First-principles data

Within rev-vdW-DF2, a two-dimensional (2D) nanosheet of molybdenum(IV) selenide is found to have an average in-plane Young's modulus of the sheet of 106.3 N/m. Within PBE+U, CoLi₂O₂F (P-3m1, trigonal) is found to have an a-axis length of 2.838 angstrom and a unit-cell edge length c of 14.12 angstrom.